monoclinic ZrO2, defect pair of a native oxygen interstitial and a silicon atom occupying a zirconium lattice site, charge -1, spin 1/2, about C1 symmetry, nucleus: O with 3 Zr at 2.01 to 2.16 Å and 1 O at 2.29 Å, 2.29 Å from the atom with the most spin by r2SCAN on HSE06 geometries (remark: this charge is never the stable one; in a test radical the isotropic part was over 25% off the all-electron value) → isotropic ¹⁷O hyperfine coupling a -7.17 MHz, axial ¹⁷O hyperfine coupling b (A∥ = a + 2b) -6.41 MHz
HfZrO4 (Pc, no. 7), defect pair of a scandium atom occupying a hafnium lattice site and a lanthanum atom occupying a hafnium lattice site, polar orthorhombic phase, Hf and Zr in alternate (001) planes, charge -1, spin 1/2, about C1 symmetry, nucleus: O with 1 O at 2.08 Å, 1 Zr at 2.09 Å, 1 Sc at 2.10 Å and 1 La at 2.31 Å, with the most spin by r2SCAN on HSE06 geometries (remark: this charge is never the stable one; in a test radical the isotropic part was over 25% off the all-electron value) → isotropic ¹⁷O hyperfine coupling a -87.5 MHz, axial ¹⁷O hyperfine coupling b (A∥ = a + 2b) -81.7 MHz
monoclinic HfO2 (P21/c, no. 14), selenium atom occupying an oxygen lattice site, charge +3, spin 1/2, on the O site with 3 Hf at a mean 2.08 Å, about C1 symmetry, nucleus: O with 4 Hf at 2.11 to 2.27 Å, 2.89 Å from the atom with the most spin by PBEsol on HSE06 geometries (remark: this charge is never the stable one) → isotropic ¹⁷O hyperfine coupling a -7.16 MHz, axial ¹⁷O hyperfine coupling b (A∥ = a + 2b) -3.38 MHz, quadrupole coupling eQVzz/h of ¹⁷O -0.87 MHz, net spin on the atom (in its Voronoi cell) 0.024 electrons
MgO, titanium atom occupying a magnesium lattice site, charge +1, spin 1/2, about D4h symmetry, nucleus: O with 6 Mg at 2.08 to 2.11 Å, 4.7 Å from the atom with the most spin, mean of 8 alike by r2SCAN on HSE06 geometries (remark: in a test radical the isotropic part was over 25% off the all-electron value) → isotropic ¹⁷O hyperfine coupling a -0.62 MHz, axial ¹⁷O hyperfine coupling b (A∥ = a + 2b) -0.18 MHz
C-type Y2O3, defect pair of a hydrogen interstitial defect and a nitrogen atom occupying an oxygen lattice site, charge +1, spin 1/2, about C1 symmetry, nucleus: O with 4 Y at 2.19 to 2.31 Å, 4.55 Å from the atom with the most spin by DD-PBE0 on HSE06 geometries (remark: this charge is never the stable one) → isotropic ¹⁷O hyperfine coupling a -4.30 MHz, axial ¹⁷O hyperfine coupling b (A∥ = a + 2b) -4.02 MHz, quadrupole coupling eQVzz/h of ¹⁷O -0.86 MHz, net spin on the atom (in its Voronoi cell) 0.023 electrons
hafnon (HfSiO4), defect pair of an aluminum atom occupying a silicon lattice site and an aluminum atom occupying a silicon lattice site, charge -1, spin 1/2, about Cs symmetry, nucleus: O with 1 Si at 1.63 Å and 2 Hf at 2.11 to 2.30 Å, 2.79 Å from the atom with the most spin, mean of 2 alike by r2SCAN on HSE06 geometries (remark: this charge is never the stable one; in a test radical the isotropic part was over 25% off the all-electron value) → isotropic ¹⁷O hyperfine coupling a -5.37 MHz, axial ¹⁷O hyperfine coupling b (A∥ = a + 2b) -6.07 MHz
alpha-Al2O3 (R-3c), Ca on Al's site next to interstitial Cu, charge +1, spin 1/2, about C1 symmetry, nucleus: O with 1 Cu at 1.91 Å and 4 Al at 1.91 to 2.10 Å, 1.91 Å from the atom with the most spin by r2SCAN on HSE06 geometries (remark: in a test radical the isotropic part was over 25% off the all-electron value) → isotropic ¹⁷O hyperfine coupling a -40.1 MHz, axial ¹⁷O hyperfine coupling b (A∥ = a + 2b) -17.0 MHz
rutile SnO2, platinum atom occupying a tin lattice site, charge +1, spin 1/2, about D2h symmetry, nucleus: O with 1 Pt at 1.94 Å and 2 Sn at 2.16 Å, 1.94 Å from the atom with the most spin, mean of 2 alike by DD-PBE0 on HSE06 geometries → isotropic ¹⁷O hyperfine coupling a -19.4 MHz, axial ¹⁷O hyperfine coupling b (A∥ = a + 2b) -34.0 MHz, quadrupole coupling eQVzz/h of ¹⁷O -5.73 MHz, net spin on the atom (in its Voronoi cell) 0.205 electrons
AlN, defect pair of a titanium atom occupying an aluminum lattice site and an oxygen atom occupying a nitrogen lattice site, charge -1, spin 3/2, about C1 symmetry, nucleus: O with 3 Al at 1.80 to 1.91 Å and 1 Ti at 2.16 Å, part of the defect, 2.16 Å from the atom with the most spin by DD-PBE0 on HSE06 geometries → isotropic ¹⁷O hyperfine coupling a -21.2 MHz, axial ¹⁷O hyperfine coupling b (A∥ = a + 2b) 2.11 MHz, quadrupole coupling eQVzz/h of ¹⁷O 1.67 MHz, net spin on the atom (in its Voronoi cell) 0.129 electrons
beta-Ga2O3 (C2/m), Pd on Ga's site, charge 0, spin 1/2, on the Ga site with 6 O at a mean 2.00 Å, about C1 symmetry, nucleus: O with 3 Ga at 1.88 to 2.10 Å and 1 Pd at 2.06 Å, 2.06 Å from the atom with the most spin by DD-PBE0 on HSE06 geometries → isotropic ¹⁷O hyperfine coupling a -20.4 MHz, axial ¹⁷O hyperfine coupling b (A∥ = a + 2b) -4.77 MHz, quadrupole coupling eQVzz/h of ¹⁷O -2.94 MHz, net spin on the atom (in its Voronoi cell) 0.024 electrons
bixbyite In2O3 (Ia-3), Mg on In's site next to Zr on In's site, charge +1, spin 1/2, on the In site with 6 O at a mean 2.18 Å and the In site with 6 O at a mean 2.19 Å, about C1 symmetry, nucleus: O with 4 In at 2.13 to 2.32 Å, 2.66 Å from the atom with the most spin by r2SCAN on HSE06 geometries (remark: in a test radical the isotropic part was over 25% off the all-electron value) → isotropic ¹⁷O hyperfine coupling a -23.9 MHz, axial ¹⁷O hyperfine coupling b (A∥ = a + 2b) -26.0 MHz
rutile GeO2 (P42/mnm), Al on Ge's site next to Al on Ge's site, charge 0, spin 1, about Cs symmetry, nucleus: O with 1 Ge at 1.97 Å and 2 Al at 1.98 to 2.02 Å, with the most spin by r2SCAN on HSE06 geometries (remark: in a test radical the isotropic part was over 25% off the all-electron value) → isotropic ¹⁷O hyperfine coupling a -45.5 MHz, axial ¹⁷O hyperfine coupling b (A∥ = a + 2b) -55.4 MHz
tetragonal SrTiO3, manganese atom occupying a titanium lattice site, charge -2, spin 5/2, about Ci symmetry, nucleus: O with 1 Ti at 1.81 Å, 1 Mn at 2.08 Å and 4 Sr at 2.66 to 2.85 Å, 2.08 Å from the atom with the most spin, mean of 6 alike by PBEsol on HSE06 geometries (remark: some of the distortion may be the host's own) → isotropic ¹⁷O hyperfine coupling a -9.56 MHz, axial ¹⁷O hyperfine coupling b (A∥ = a + 2b) -1.05 MHz, net spin on the atom (in its Voronoi cell) 0.055 electrons
ZnO, defect pair of a lithium interstitial defect and a copper atom occupying a zinc lattice site, charge +1, spin 1/2, about C1 symmetry, nucleus: O with 4 Zn at 1.96 to 1.98 Å, 4.79 Å from the atom with the most spin by r2SCAN on HSE06 geometries (remark: in a test radical the isotropic part was over 25% off the all-electron value) → isotropic ¹⁷O hyperfine coupling a -1.83 MHz, axial ¹⁷O hyperfine coupling b (A∥ = a + 2b) -1.14 MHz
4H-SiC (P63mc), O on C's site next to S on C's site, 4H polytype, charge +1, spin 1/2, on the hexagonal site of C and the hexagonal site of C, about C1 symmetry, nucleus: O with 3 Si at 1.77 to 1.87 Å, part of the defect, 1.81 Å from the atom with the most spin by PBEsol on HSE06 geometries (remark: probably depends on the cell's size; sensitive to the k-mesh) → isotropic ¹⁷O hyperfine coupling a -81.2 MHz, axial ¹⁷O hyperfine coupling b (A∥ = a + 2b) -1.30 MHz, quadrupole coupling eQVzz/h of ¹⁷O 6.14 MHz, net spin on the atom (in its Voronoi cell) 0.024 electrons
rutile TiO2 (P42/mnm), Rh on Ti's site, charge 0, spin 1/2, about C2h symmetry, nucleus: O with 2 Ti at 1.90 to 1.96 Å and 1 Rh at 2.00 Å, 2.0 Å from the atom with the most spin, mean of 2 alike by DD-PBE0 on HSE06 geometries → isotropic ¹⁷O hyperfine coupling a -1.34 MHz, axial ¹⁷O hyperfine coupling b (A∥ = a + 2b) -3.53 MHz, quadrupole coupling eQVzz/h of ¹⁷O -5.04 MHz, net spin on the atom (in its Voronoi cell) 0.013 electrons
zircon (ZrSiO4), defect pair of a phosphorus atom occupying a silicon lattice site and a fluorine atom occupying an oxygen lattice site, charge -1, spin 1/2, about C1 symmetry, nucleus: O with 1 Si at 1.62 Å and 2 Zr at 2.12 to 2.33 Å, 2.33 Å from the atom with the most spin by r2SCAN on HSE06 geometries (remark: this charge is never the stable one; in a test radical the isotropic part was over 25% off the all-electron value) → isotropic ¹⁷O hyperfine coupling a -8.47 MHz, axial ¹⁷O hyperfine coupling b (A∥ = a + 2b) -0.85 MHz